Simulation summary

Formula; Symmetry; Case; Theory; Result
tetragonal Pt₂TiMgSr; I-4m2, no. 119; -; DFT-HSE06; "density of electronic states g(E) within roughly 0.2 eV on either side of the Fermi level 0.587 states/eV per atom; shear modulus (VRH average) 29.53 GPa; E_Hill 79.99 GPa; C11 126.2 GPa; C12 66.88 GPa; C13 75.04 GPa"
CsCl-type RhIn; Pm-3m; -; DFT-HSE06; "density of electronic states g(E) within roughly 0.2 eV on either side of the Fermi level 0.437 states/eV per atom; average Fermi velocity 5.081 10⁵ m/s"
orthorhombic ordered Mo₀.₅W₀.₅Ge₂; Cmmm, no. 65; at 9 GPa; WC; density of electronic states g(E) within roughly 0.2 eV on either side of the Fermi level 0.239 states/eV per atom
monoclinic WTa; P2₁/m, no. 11; -; DFT-r2SCAN; "density of electronic states g(E) within roughly 0.2 eV on either side of the Fermi level 0.773 states/eV per atom; average Fermi velocity 5.390 10⁵ m/s; ħω_p (directional average) 7.373 eV; ρ × λ (directional average) 6.872 10⁻¹⁶ Ω m²"
orthorhombic PtSbTe; Pmn2₁, no. 31; -; r²SCAN+SOC; density of electronic states g(E) within roughly 0.2 eV on either side of the Fermi level 0.522 states/eV per atom
HfTiHg; P4/nmm; on the lattice of HfTiAg; DFT-HSE06; density of electronic states g(E) within roughly 0.2 eV on either side of the Fermi level 0.659 states/eV per atom
hexagonal cobalt carbodiimide; P6₃/mmc, no. 194; -2% biaxial strain in the (0001) plane; DFT-HSE06; "density of electronic states g(E) within roughly 0.2 eV on either side of the Fermi level 0.253 states/eV per atom; strain energy per atom 6.030 meV per atom; half-trace of the in-plane stress tensor (compression negative) -5.737 GPa"
tetragonal Ru₃Nb; I4/mmm, no. 139; -; DFT-PBEsol; "density of electronic states g(E) within roughly 0.2 eV on either side of the Fermi level 1.052 states/eV per atom; average Fermi velocity 4.497 10⁵ m/s; ħω_p (directional average) 7.191 eV; unscreened plasma energy in the basal plane 7.068 eV; ħω_p,c 7.431 eV; ρ × λ (directional average) 5.578 10⁻¹⁶ Ω m²"
monoclinic V₃Ti₂C₄; C2/m, no. 12; at 12 GPa; DFT-PBEsol; density of electronic states g(E) within roughly 0.2 eV on either side of the Fermi level 0.396 states/eV per atom
Ag2InSnSb2; R3m; -2.25% uniaxial strain along [0001]; AM05; density of electronic states g(E) within roughly 0.2 eV on either side of the Fermi level 0.386 states/eV per atom
orthorhombic AlIr₂Mg₂; Immm, no. 71; -; r²SCAN+SOC; density of electronic states g(E) within roughly 0.2 eV on either side of the Fermi level 0.457 states/eV per atom
Ag4CuIn; P3m1; -; WC; density of electronic states g(E) within roughly 0.2 eV on either side of the Fermi level 0.263 states/eV per atom